DFT results

Task: estimate the transition-state theory on HSE06-D3(BJ)//r2SCAN+rVV10 (no better than guessing on published processes) result for the initial uptake of methylsilane with no inhibitor on H-passivated Si(100)-2×1 surface (one H per dimer atom) relative to amorphous SiO₂ with 4.1 OH groups per nm² (precursor partial pressure 10 Pa) (remark: r2SCAN+rVV10 missed its lab check on sticking probabilities; first steps on ideal surfaces, not a film's selectivity; one patch of a glass that a learned potential made; the slab has a lower form; this approach missed its lab check on selectivity).
Answer: log10 relative uptake rate (H-terminated Si vs. SiO₂, 400 °C) -5.1, log10 relative uptake rate (H-terminated Si vs. SiO₂, 500 °C) -4.2 and log10 relative uptake rate (H-terminated Si vs. SiO₂, 600 °C) -4.2

Task: estimate the harmonic transition-state theory on r2SCAN+rVV10//rev-vdW-DF2 result for CH₃CO* → CH₃C* + O* on Rh(111) at a CH₃C precoverage of 6.0 nm⁻² (surface cell area 1.01 nm²) (remark: the same calculation in rev-vdW-DF2 missed its lab check on clean surfaces' barriers; the slab's lower magnetic state isn't used).
Answer: log10 of the forward rate constant in s⁻¹ at 200 °C -5.7, log10 of the forward rate constant in s⁻¹ at 300 °C -2.5, log10 of the forward rate constant in s⁻¹ at 400 °C -0.3 and lg(k_rev/s⁻¹) at 300 °C, site-normalised, unit coverages -2.5